Calculated properties

Ti4CuGa5 (space group P4/m); DFT-r2SCAN; shear modulus: 71.2 GPa; Young's modulus: 180 GPa; Poisson ratio: 0.26; density: 6.65 g/cm³; hydrostatic bulk modulus: 127 GPa; universal anisotropy index: 0.34
trigonal BaMn(PO4)2 (space group P-3); r²SCAN+U; Curie Weiss temperature: 3.9 K
V2FePt3 (space group Cmmm); DFT-r2SCAN; formation energy: -0.6 eV/atom
triclinic Ba3As2O6 (space group P-1); DFT-r2SCAN; elastic constant (C44): 28.3 GPa; elastic constant (C55): 19.8 GPa; elastic constant (C66): 28.9 GPa; elastic constant (C14): -4.0 GPa; elastic constant (C15): 1.4 GPa; elastic constant (C16): 3.2 GPa
orthorhombic TlPb2NpCl8 (space group Pmmm); r²SCAN+rVV10; electron density of states mass: 11 m_e; effective density of conduction states at 300 K: 9.8e+20 per cm³; distance to the next conduction band of its spin: 0.02 eV; distance to the conduction bottom of the other spin: 0.06 eV; hole mass: 17 m_e; hole density of states mass: 11 m_e
tetragonal MgSc4Se5 (space group I4/m); DFT-r2SCAN; daylight through a 10 nm film: 85 %; width of hyperbolic range: 0.00 eV; mean interband ε2 from 800 to 2500 nm: 16
HfTe (space group P-6m2); DFT-r2SCAN; mean Bader basin volume (Hf): 17.4 Å³; mean Bader basin volume (Te): 29.4 Å³
Sr5Ag5Zn2 (space group C2/m); DFT-r2SCAN; daylight through a 10 nm film: 43 %; width of hyperbolic range: 0.00 eV; mean interband ε2 from 800 to 2500 nm: 36
tetragonal Pd3Pt4Sb (space group I4/mmm); DFT-r2SCAN; resistivity times mean free path along worst axis: 17.3 ×10⁻¹⁶ Ω m²
hexagonal AcAg2 (space group P6/mmm); DFT-r2SCAN; states at the Fermi level per eV per atom of its element (Ac 6d): 0.94; states at the Fermi level per eV per atom of its element (Ac 5f): 0.15; states at the Fermi level per eV per atom of its element (Ag 4d): 0.033
BeC4O4·4H2O (space group Cmcm); r²SCAN+rVV10; mean Bader basin volume (Be): 1.3 Å³; mean Bader basin volume (H): 1.5 Å³; mean Bader basin volume (C): 8.9 Å³; mean Bader basin volume (O): 17.1 Å³
monoclinic Na3YF7 (space group Cm); DFT-r2SCAN; formation energy: -3.2 eV/atom
Ta4Nb3Mo (space group P4/mmm); DFT-r2SCAN; bulk modulus: 199 GPa
tetragonal ordered Ba0.2Ca0.8Mg (space group P4/mmm); DFT-r2SCAN; width of hyperbolic range: 0.00 eV; mean interband ε2 from 800 to 2500 nm: 17
Sc3Co2IrSn3 (space group P-62m); DFT-r2SCAN; resistivity times mean free path along worst axis: 58.7 ×10⁻¹⁶ Ω m²
Rb3MnCl7 (space group P4/mbm); r²SCAN+U+rVV10; nearest neighbours (Mn–Cl): 2.28 Å; nearest neighbours (Rb–Cl): 3.28 Å